We ran PBEsol on a single Al adatom on monolayer WS2 under 1.5% of biaxial tension (remark: the same calculation in r2SCAN+rVV10 missed its lab check on metal adatoms) and found that its adsorption energy from the free atom (negative if bound) is -1.316 eV.
When a single Ag atom adsorbed on monolayer 1T-SnS2 is calculated with rev-vdW-DF2 (remark: the same calculation in r2SCAN+rVV10 missed its lab check on metal adatoms), the adsorption energy from the free atom (negative if bound) is -1.704 eV.
When a single Y adatom on TiN(111), with a full layer of NH in the places of the next N is calculated with RPBE (remark: the same calculation in r2SCAN+rVV10 missed its lab check on metal adatoms; it has partly or wholly broken a bond of the surface; an idealized termination), the adsorption energy from the free atom (negative if bound) is -4.789 eV.
We ran PBEsol on a lone sodium adatom on monolayer WSe2 (remark: the same calculation in r2SCAN+rVV10 missed its lab check on metal adatoms) and found that its adsorption energy from the free atom (negative if bound) is -0.692 eV.
We ran PBEsol on Mn/Re(0001) (single adatom) (remark: the same calculation in r2SCAN+rVV10 missed its lab check on metal adatoms) and found that its adsorption energy from the free atom (negative if bound) is -3.754 eV.
When a single Mo adatom on graphene under 3% of biaxial tension is calculated with PBEsol (remark: the same calculation in r2SCAN+rVV10 missed its lab check on metal adatoms; functionals disagree on its spin), the adsorption energy from the free atom (negative if bound) is -1.274 eV.
When a lone tungsten atom on copper (100) carrying 25% of a monolayer of iodine is calculated with r2SCAN+rVV10 (remark: this method missed its lab check on metal adatoms; the added element's arrangement is assumed), the adsorption energy from the free atom (negative if bound) is -4.106 eV.
We ran r2SCAN+rVV10 on a lone bismuth adatom on monolayer MoSe2 (remark: this method missed its lab check on metal adatoms) and found that its adsorption energy from the free atom (negative if bound) is -0.331 eV.